Relaxed structures from a DFT study of these cases:
- rock-salt MgO with 8 Be for Mg in 16 formula units; lowest arrangement found, stress-free
- wurtzite MgO with 8 Be for Mg in 16 formula units; lowest arrangement found, stress-free
- wurtzite BeO; stress-free

They can include metastable forms, forms that only their symmetry keeps from distorting, and reference structures, such as a clean host or a free molecule. Many lattices were held, and may come from another functional. Learned potentials proposed many of the starting structures, and made any amorphous part.

A crystal, started in the rock salt structure (8 Be, 8 Mg and 16 O atoms), loosely relaxed in PBEsol with the lattice free:
32
Lattice="4.207 4.0721 4.048 4.1215 4.2768 -4.1675 -4.4221 4.4913 -4.2526" pbc="T T T"
Mg -0.22 7.218 -6.278
O 1.785 6.827 -6.018
Be -2.714 6.201 -5.051
Be 1.542 7.357 -4.547
O 0.013 7.194 -4.288
Mg 3.865 4.539 -4.207
O 3.896 11.07 -4.225
Mg 2.099 10.255 -4.11
O 2.514 8.26 -3.651
Be 4.144 7.811 -3.64
Be -1.689 4.833 -3.171
O -0.267 4.262 -2.906
Mg -0.341 6.908 -2.357
Mg 1.77 4.515 -2.309
Mg -0.34 2.379 -2.154
O -2.192 5.947 -2.153
O 3.826 4.693 -2.119
O 2.184 2.48 -2.009
Mg 5.868 8.887 -2.013
O 4.18 7.656 -1.928
Be 2.473 7.814 -1.93
O 1.598 6.462 -1.797
Be 4.737 5.958 -1.749
O 1.953 8.824 -0.625
Be 1.042 6.043 -0.405
O 0.315 2.189 -0.236
Be 4.633 7.708 -0.207
O 6.087 8.303 -0.186
O 4.561 6.086 -0.065
Mg 3.502 4.432 -0.033
O 1.368 4.598 0.105
O 3.689 4.387 1.955

A crystal, started in the rock salt structure (8 Be, 8 Mg and 16 O atoms), loosely relaxed in PBEsol with the lattice free:
32
Lattice="4.4388 4.1181 4.1634 4.4691 4.1082 -4.1842 -4.2798 3.9492 -4.1537" pbc="T T T"
O -0.898 6.148 -6.334
O 2.101 6.21 -5.629
Mg 2.222 8.277 -5.586
Be 0.346 6.609 -5.509
Be 1.908 5.497 -4.087
O 0.242 5.744 -4.111
Mg 3.358 10.348 -4.146
Mg -1.849 5.78 -4.009
O 4.784 5.535 -3.847
O 2.962 8.455 -3.842
O 2.377 5.833 -2.404
Be 4.104 5.802 -2.391
Mg 0.3 6.484 -2.351
Be 3.285 8.613 -2.3
Mg 2.143 3.805 -2.063
O 4.565 7.461 -2.066
Mg 6.509 8.022 -2.06
O 0.071 3.315 -2.049
O -1.589 5.912 -2.017
O 4.497 4.389 -1.257
O 2.372 8.319 -1.009
Be 2.191 6.71 -0.797
Be 0.693 8.378 -0.776
O 0.655 6.759 -0.468
Mg 0.147 3.388 -0.032
O 2.16 3.805 0
Mg 4.507 7.742 -0.009
O 6.501 8.01 0.01
Be 3.58 4.673 0.077
O 3.274 6.211 0.214
Be 3.54 6.144 1.827
O 4.056 4.545 1.87

A crystal, started in the rock salt structure (BeMgO2), loosely relaxed in PBEsol with the lattice free:
{"group": "Pc", "cell": {"a": 4.199, "b": 5.669, "c": 6.008, "beta": 94.82}, "sites": [["Be", "2a", 0.4124, 0.0003, 0.8648], ["Be", "2a", 0.918, 0.223, 0.5798], ["Mg", "2a", 0.5024, 0.4968, 0.2193], ["Mg", "2a", 0.9953, 0.2567, 0.9972], ["O", "2a", 0.0079, 0.4635, 0.6972], ["O", "2a", 0.0761, 0.009, 0.7199], ["O", "2a", 0.5101, 0.2509, 0.9625], ["O", "2a", 0.5732, 0.2313, 0.4566]]}

A crystal, started in the rock salt structure (BeMgO2), relaxed in PBEsol with the lattice free:
{"group": "I4_1/a", "origin": 2, "cell": {"a": 8.586, "c": 7.975}, "sites": [["Be", "16f", 0.0909, 0.0103, 0.6058], ["Mg", "16f", 0.1143, 0.3827, 0.0059], ["O", "16f", 0.1015, 0.4614, 0.5988], ["O", "16f", 0.1161, 0.1267, 0.9923]]}

A crystal, started in the rock salt structure (BeMgO2), relaxed in r2SCAN+rVV10 with the lattice free:
{"group": "I4_1/a", "origin": 2, "cell": {"a": 8.562, "c": 7.925}, "sites": [["Be", "16f", 0.0909, 0.0108, 0.6061], ["Mg", "16f", 0.1138, 0.3826, 0.0057], ["O", "16f", 0.1013, 0.4613, 0.5999], ["O", "16f", 0.1158, 0.1263, 0.9924]]}

A crystal, started in the rock salt structure (BeMgO2), relaxed in LDA with the lattice free:
{"group": "I4_1/a", "origin": 2, "cell": {"a": 8.492, "c": 7.907}, "sites": [["Be", "16f", 0.0907, 0.0101, 0.6058], ["Mg", "16f", 0.1145, 0.3826, 0.0062], ["O", "16f", 0.1017, 0.4615, 0.5985], ["O", "16f", 0.1161, 0.1268, 0.9924]]}

A crystal, started in the rock salt structure (8 Be, 8 Mg and 16 O atoms), loosely relaxed in PBEsol with the lattice free:
32
Lattice="4.2952 4.4436 3.9012 4.2764 4.3468 -3.7858 -4.2679 4.3194 -3.8045" pbc="T T T"
O -0.05 8.356 -6.41
O 2.293 10.972 -5.155
Be 1.638 9.941 -4.208
O 2.1 4.751 -4.047
Be 3.825 4.892 -4.015
Mg 2.028 6.802 -3.9
Mg 0.015 4.875 -3.687
O -1.932 4.669 -3.64
Mg 4.235 8.468 -3.614
O 2.291 8.708 -3.604
O -0.04 6.937 -3.5
O 4.527 10.388 -3.288
Be -2.727 3.779 -2.722
Be 3.653 11.321 -2.454
O -1.975 2.515 -2.161
O 2.251 2.33 -1.887
Mg 2.285 4.491 -1.942
O 0.337 4.4 -1.809
O 2.238 6.522 -1.625
Mg 2.14 8.782 -1.645
O 0.14 8.716 -1.535
Mg 0.101 6.541 -1.449
O 4.33 8.138 -1.428
Be 6 8.139 -1.35
Be 3.684 6.728 -1.12
O -0.041 2.126 -0.066
O 4.35 5.753 -0.046
Mg 2.077 2.258 0.291
Be 3.882 4.231 0.749
O 2.172 4.319 0.742
Be 1.723 5.831 0.897
Mg 4.414 6.791 1.835

A crystal, started in the rock salt structure (8 Be, 8 Mg and 16 O atoms), loosely relaxed in PBEsol with the lattice free:
32
Lattice="3.6043 3.6351 4.8627 3.7678 3.6239 -4.9859 -4.1465 4.1291 -4.8403" pbc="T T T"
Be 1.049 8.206 -7.757
O -0.051 7.16 -7.231
Be 2.709 7.964 -5.513
O 3.16 6.398 -5.256
Mg 0.163 7.109 -5.279
Mg -0.955 4.27 -5.136
O 1.407 8.393 -4.569
O -2.796 4.455 -4.467
Mg 2.166 4.956 -4.404
O 0.333 5.443 -4.412
Mg 3.716 9.021 -3.157
O 1.456 2.282 -2.868
Be 1.167 8.304 -2.854
O 4.863 5.804 -2.622
Mg 0.269 5.565 -2.454
O 2.226 4.975 -2.398
Mg -0.451 2.444 -2.241
O -1.237 4.299 -2.19
O -0.149 7.487 -2.163
O 2.583 7.701 -2.238
Be 2.499 3.344 -2.113
Be 3.357 6.122 -1.977
O 2.407 3.186 -0.51
O 6.079 6.908 -0.475
Be -0.215 7.172 -0.479
O 3.517 6.124 -0.288
O 0.123 5.528 -0.238
Mg 2.011 4.961 0.011
Be 5.044 5.848 0.274
Mg 1.096 2.263 0.422
O 1.81 4.772 2.025
Be 2.199 3.401 2.822

A crystal, started in the rock salt structure (8 Be, 8 Mg and 16 O atoms), loosely relaxed in PBEsol with the lattice free:
32
Lattice="4.3265 4.3477 3.9401 4.1945 4.4881 -3.9487 -4.2428 4.404 -4.0804" pbc="T T T"
O -0.024 8.749 -6.401
O -0.05 6.708 -4.786
Be -0.013 8.415 -4.685
Mg 1.909 6.5 -4.224
O 1.446 8.865 -4.164
O -2.169 4.794 -4.096
O 3.976 6.321 -4.088
Mg -1.912 6.806 -4.055
Be -3.84 4.755 -4.023
Be 4.062 9.219 -3.857
O 4.174 10.757 -3.835
O 3.795 8.564 -2.51
Be 4.72 11.335 -2.437
Mg 1.834 8.853 -2.201
Mg -1.98 4.433 -2.125
Mg 1.971 4.422 -2.081
O 1.789 6.454 -2.141
Mg 3.926 6.623 -2.145
O 1.596 2.327 -1.95
O 6.35 6.764 -1.927
Be 0.188 2.666 -1.379
O -0.072 4.204 -1.406
Be 6.923 8.15 -1.391
O 0.039 8.282 -1.449
Be 0.576 6.813 -1.239
Mg 4.121 8.889 -0.611
O 3.979 6.866 -0.21
O 6.074 8.755 -0.211
O 2.758 4.467 -0.057
Mg 5.886 6.523 0.035
Be 2.887 5.994 0.436
O 2.153 6.683 1.636

A crystal, started in the rock salt structure (8 Be, 8 Mg and 16 O atoms), loosely relaxed in PBEsol with the lattice free:
32
Lattice="4.216 3.9652 4.216 4.013 4.0867 -4.1342 -4.3453 4.216 -4.338" pbc="T T T"
Be -0.529 6.711 -6.596
O -1.985 6.214 -6.355
Mg 1.812 8.06 -6.32
O -0.21 8.129 -5.999
Mg -2.277 6.076 -4.299
Mg -0.028 4.138 -4.214
O 2.301 8.04 -4.207
Mg 2.008 10.147 -4.225
O 3.992 5.95 -4.084
O 2.016 4.076 -3.919
Mg 1.728 6.143 -3.874
O -0.205 6.182 -3.875
O 4.488 10.085 -3.56
Be -0.717 6.635 -2.48
Mg 2.306 8.186 -2.155
O -0.09 3.563 -2.076
O -2.095 5.978 -2.112
Mg 4.167 6.014 -2.001
O 4.28 7.993 -1.963
Mg 1.871 4.089 -1.907
O 2.07 6.11 -1.859
O 0.024 7.662 -1.563
Be 7.423 8.595 -0.67
Be 1.185 6.829 -0.596
Be -0.354 3.31 -0.514
Be 3.656 4.251 -0.175
O 2.167 8.01 -0.015
O 2.148 3.908 0.131
O 4.301 5.651 0.236
Be 1.344 4.741 1.321
Be 3.752 6.076 1.601
O 2.498 5.513 2.325

A crystal, started in the rock salt structure (8 Be, 8 Mg and 16 O atoms), loosely relaxed in PBEsol with the lattice free:
32
Lattice="4.2698 4.2794 4.5951 4.0004 4.0366 -4.0802 -4.1139 3.8805 -4.3512" pbc="T T T"
O -0.192 7.811 -6.664
Be 0.38 6.562 -5.901
O -0.186 5.946 -4.543
O 1.821 8.029 -4.3
Mg -0.353 3.889 -4.13
Mg 1.862 5.943 -4.067
O 3.931 5.917 -4.062
Be -3.496 4.365 -3.905
Be -1.432 6.421 -3.791
O -1.978 5.86 -2.408
O 0.028 7.981 -2.293
O -0.205 3.9 -2.119
O 4.102 7.793 -2.125
Mg 1.793 3.932 -1.967
O 1.831 6.018 -1.988
Mg 2.246 8.247 -1.985
Mg 4.035 5.861 -1.69
O 5.962 10.082 -1.717
Be 0.399 6.59 -1.637
Mg 6.039 8.073 -1.616
Be -1.239 4.79 -1.342
O -0.279 5.988 -0.364
O 1.94 7.99 -0.022
O 1.872 3.838 0.086
Mg 1.828 5.979 0.316
O 3.874 5.989 0.26
O 6.009 8.16 0.367
Be 0.432 3.334 0.482
Be 4.619 4.692 0.638
Be 6.689 6.799 0.779
O 6.074 6.252 2.088
Mg 4.043 6.222 2.501

A crystal, started in the rock salt structure (8 Be, 8 Mg and 16 O atoms), loosely relaxed in PBEsol with the lattice free:
32
Lattice="3.8876 4.2385 4.0764 4.2245 4.3146 -4.4758 -3.7747 4.2018 -4.1508" pbc="T T T"
O 0.745 8.391 -6.598
Mg 0.889 6.353 -6.425
Be 3.757 9.634 -4.768
Mg 0.559 8.552 -4.583
O 3.575 5.511 -4.526
O 0.579 6.364 -4.451
Be -1.169 5.935 -4.405
O 2.457 9.346 -4.057
Be 3.672 4.02 -3.847
Be 2.08 5.688 -3.843
O 1.884 3.961 -3.56
O -1.693 6.304 -2.933
Mg 4.348 6.299 -2.698
Mg -1.539 4.135 -2.529
O 2.291 6.526 -2.475
O 0.279 8.469 -2.46
Mg 0.272 6.503 -2.324
Mg 2.323 8.527 -2.31
O 4.56 8.535 -2.288
O 1.508 2.159 -1.733
Be 1.451 3.825 -1.664
O 0.05 4.601 -1.557
Be 4.374 8.089 -0.724
O 2.363 4.403 -0.557
O 4.331 6.483 -0.597
Mg 2.34 6.384 -0.401
O 2.814 8.529 -0.376
O 0.189 6.724 -0.065
Be 5.464 6.53 0.532
Mg 2.097 4.119 1.328
O 2.468 6.322 1.653
Be 3.746 5.67 2.489

A crystal, started in the rock salt structure (8 Be, 8 Mg and 16 O atoms), loosely relaxed in PBEsol with the lattice free:
32
Lattice="4.348 4.2068 4.2642 4.4192 4.2119 -4.3411 -4.1583 4.0214 -4.2712" pbc="T T T"
Be -0.031 6.963 -7.07
Mg 2.279 8.312 -6.362
O 0.25 8.037 -6.028
Be 2.795 5.399 -5.173
Mg 2.71 10.594 -4.574
Mg 4.282 7.624 -4.395
O 2.552 8.551 -4.364
O 4.073 5.652 -4.33
Mg 0.033 4.435 -4.132
Mg 0.562 8.216 -4.058
O -1.924 4.696 -3.995
Be -1.634 6.249 -3.406
O -0.012 6.387 -3.366
Be 2.727 8.812 -2.668
O 2.96 10.432 -2.592
O 4.088 7.99 -2.327
Be 1.007 6.694 -2.195
Be 5.662 7.879 -2.194
O -1.845 2.026 -2.143
O 0.146 3.645 -2.094
Mg 4.03 5.97 -2.08
O 6.119 6.331 -2.095
O 1.248 8.302 -2.075
O 2.103 5.712 -1.796
Mg 2.085 3.772 -1.667
O 6.163 8.445 -0.728
Be 1.01 8.551 -0.439
O 4.154 6.145 0.118
O 0.393 6.953 0.052
Mg 2.086 5.858 0.18
O 1.847 3.779 0.381
Be 3.982 6.525 1.596

A crystal, started in the rock salt structure (8 Be, 8 Mg and 16 O atoms), loosely relaxed in PBEsol with the lattice free:
32
Lattice="4.1449 3.9763 4.3675 4.222 4.0234 -4.4924 -3.9949 3.8739 -4.4142" pbc="T T T"
O -0.973 5.891 -6.588
O 2.004 5.885 -6.485
Be -1.209 5.855 -4.893
O -1.904 4.184 -4.545
Mg 1.969 6.012 -4.499
Mg 2.9 9.851 -4.485
O 1.865 8.169 -4.414
O 2.196 3.893 -4.198
O 3.878 6.119 -4.196
O 0.125 5.81 -4.094
Be 4.691 9.925 -2.695
Be 4.004 6.083 -2.633
Be 0.185 6.319 -2.562
Mg -1.86 4.05 -2.265
Mg 2.25 8.065 -2.337
O 0.082 3.162 -2.154
Mg 2.226 3.951 -2.177
O 4.298 4.596 -2.103
O 1.826 6.038 -2.082
O 4.334 7.444 -2.022
O -1.194 5.846 -1.93
Be 0.473 2.973 -0.641
Be 4.448 4.733 -0.527
Be 2.026 6.29 -0.461
O 1.904 3.317 -0.203
Mg 0.014 0.216 -0.108
Mg 4.321 7.718 -0.022
O 3.46 5.76 0.135
O 0.605 6.131 0.268
Be 3.524 5.697 1.762
Mg 1.996 3.683 1.882
O 4.087 4.234 2.222

A crystal, started in the rock salt structure (8 Be, 8 Mg and 16 O atoms), relaxed in PBEsol with the lattice free:
32
Lattice="4.3633 4.3567 4.2724 4.1479 4.2727 -3.9726 -4.2243 4.1337 -4.1882" pbc="T T T"
O -1.695 6.323 -6.114
Mg 0.248 6.479 -5.607
O -1.841 4.662 -4.104
Mg 0.287 4.319 -3.861
O 2.852 8.52 -3.868
Mg 2.572 6.425 -3.766
Mg 2.38 10.744 -3.811
O 2.344 4.353 -3.742
Be -0.154 8.015 -3.648
O 0.523 6.615 -3.484
Be 5.876 7.96 -2.251
O -2.073 2.564 -2.15
Mg -1.986 4.521 -1.988
O 0.276 4.69 -1.864
Be 0.39 6.249 -1.944
Mg 2.954 8.633 -1.894
Mg 2.368 4.253 -1.731
O 2.846 6.513 -1.678
O 4.812 8.908 -1.556
O 5.829 6.495 -1.496
Be 4.326 6.074 -0.954
O 0.052 1.531 -0.897
O 4.227 4.392 -0.937
Be 1.6 1.896 -0.553
O 0.244 7.033 -0.599
Be 0.154 4.092 -0.428
O 1.491 3.484 0.089
Mg 2.116 7.057 0.14
O 4.348 6.646 0.582
O 3.288 4.424 1.761
Be 3.655 6.064 1.917
Be 3.753 4.362 3.398
